crystal, system, method, remark, result
bare amorphous HfO2, "C atom (in C3H9Si; bonded to 3 H and Si; C-Si 1.90 Å) of reacted SiMe3Cl (split into C3H9Si (on O) and Cl (on Hf)), coverage 0.84 per nm²", r²SCAN ΔSCF on r²SCAN+rVV10 geometries, "its lab check passed, but had no case like this; one small patch, and a learned potential made the glass; other products may be lower", "C 1s binding energy (referenced to the vacuum level of the adsorbate-free surface, calibrated to one measured line) 289.56 eV"
clean (111) surface of copper, "C atom (bonded to H and 2 C, and to Cu of the surface; one of 3 alike) of intact adsorbed (1,3-cyclohexadiene)(methylcyclopentadienyl)iridium, adsorbed at a surface density of 0.67 × 10¹⁴ per cm²", r²SCAN ΔSCF on r²SCAN+rVV10 geometries, "its lab check passed, but had no case like this; partly dissociated, with a bond stretched by over 18%", "C 1s binding energy (referenced to the Fermi level, calibrated to one measured line) 283.91 eV"
hydroxylated (0001) surface of α-Al2O3 with a bridging OH density of 15.3 nm⁻², "C atom (bonded to 3 H and C; one of 6 alike) of intact adsorbed In(acac)3, adsorbed at a surface density of 0.73 × 10¹⁴ per cm²", PBEsol ΔSCF on r²SCAN+rVV10 geometries, "its lab check passed, but had no case like this", "C 1s binding energy (referenced to the vacuum level of the adsorbate-free surface, calibrated to one measured line) 289.53 eV"
"hydroxylated hexagonal La2O3(0001), with 10.0 OH per nm²", "C atom (in C9H24HfN3; bonded to 3 H and C; one of 3 alike) of the adsorbed product of the step O-H* + Hf(NEtMe)4 → O-Hf(NEtMe)3* + HNEtMe, coverage 0.83 per nm²", PBEsol ΔSCF on r²SCAN+rVV10 geometries, "its lab check passed, but had no case like this; one of several forms of this termination; the surface is metastable, as it has a lower form; the product may have lower forms; a little less sure, as it converged slowly", "C 1s binding energy (referenced to the vacuum level of the adsorbate-free surface, calibrated to one measured line) 288.80 eV"
bare Ru(0001), "C atom (bonded to 2 H, N and C; one of 2 alike) of intact adsorbed HNEt2, coverage 0.99 per nm²", RPBE ΔSCF on r²SCAN+rVV10 geometries, "its lab check passed, but had no case like this", "C 1s binding energy (referenced to the Fermi level, calibrated to one measured line) 285.57 eV"
clean (111) surface of iridium, "C atom (bonded to 2 H, N and C; C-N 1.46 Å, C-C 1.52 Å) of intact adsorbed Zr(NEtMe)4, adsorbed at a surface density of 0.63 × 10¹⁴ per cm²", PBEsol ΔSCF on r²SCAN+rVV10 geometries, "its lab check passed, but had no case like this", "C 1s binding energy (referenced to the Fermi level, calibrated to one measured line) 284.70 eV"
bare (0001) face of beta-Si3N4, "C atom (bonded to 3 H and N; one of 4 alike) of intact adsorbed SiMe2(NMe2)2, adsorbed at a surface density of 0.67 × 10¹⁴ per cm²", r²SCAN ΔSCF on r²SCAN+rVV10 geometries, "its lab check passed, but had no case like this; the surface is metastable, as it has a lower form; at best metastable, as a reacted form is lower", "C 1s binding energy (referenced to the vacuum level of the adsorbate-free surface, calibrated to one measured line) 291.22 eV"
clean (110) surface of tungsten, "C atom (bonded to H and 2 C, and to 3 W of the surface) of intact adsorbed Pt(MeCp)Me3, adsorbed at a surface density of 0.88 × 10¹⁴ per cm²", PBEsol ΔSCF on r²SCAN+rVV10 geometries, "its lab check passed, but had no case like this; partly dissociated, with a bond stretched by over 18%; at best metastable, as a reacted form is lower", "C 1s binding energy (referenced to the Fermi level, calibrated to one measured line) 284.70 eV"